Computed values

| Formula | Method | Remark | Result |
|---|---|---|---|
| a single Cu adatom on Al(111) with In in a quarter of its top layer | transition-state theory on RPBE | not checked against measurements; the adatom is metastable, as it's lower once it enters or rearranges the surface; the added element's arrangement is assumed; the prefactor is assumed, and may be tenfold off | surface exchange rate per path for the adatom at 25 °C 1.2e+07 s⁻¹; surface exchange rate per path for the adatom at 100 °C 2.2e+08 s⁻¹; surface exchange rate per path for the adatom at 250 °C 6.2e+09 s⁻¹; surface exchange rate per path for the adatom at 400 °C 4.2e+10 s⁻¹ |
| single Nb adatom on the Pt(100) surface | transition-state theory on RPBE with r2SCAN+rVV10's prefactor | the same calculation in r2SCAN+rVV10 missed its lab check on barriers; the adatom is metastable, as it's lower once it enters or rearranges the surface; the prefactor is assumed, and may be tenfold off | surface exchange rate per path for the adatom at 25 °C 7.1e+09 s⁻¹; surface exchange rate per path for the adatom at 100 °C 2.4e+10 s⁻¹; surface exchange rate per path for the adatom at 250 °C 1e+11 s⁻¹ |
| one Ti adatom on strained Cu(110) (ε<sub>xx</sub> = ε<sub>yy</sub> = +3%) | transition-state theory on PBEsol with r2SCAN+rVV10's prefactor | not checked against measurements; the adatom is metastable, as it's lower once it enters or rearranges the surface; the prefactor is assumed, and may be tenfold off; only a scale, as the barrier is under 3 kT | surface exchange rate per path for the adatom at 25 °C 2.2e+11 s⁻¹; surface exchange rate per path for the adatom at 100 °C 3.6e+11 s⁻¹; surface exchange rate per path for the adatom at 250 °C 6.3e+11 s⁻¹; surface exchange rate per path for the adatom at 400 °C 8.5e+11 s⁻¹ |
| isolated Ni adatom on 2 ML of pseudomorphic Ni on Ru(0001) | transition-state theory on RPBE | not checked against measurements; it's partly embedded in the top layer; the added element's arrangement is assumed; the prefactor is assumed, and may be tenfold off | surface exchange rate per path for the adatom at 25 °C 2.8e+10 s⁻¹; surface exchange rate per path for the adatom at 100 °C 1e+11 s⁻¹; surface exchange rate per path for the adatom at 250 °C 5e+11 s⁻¹ |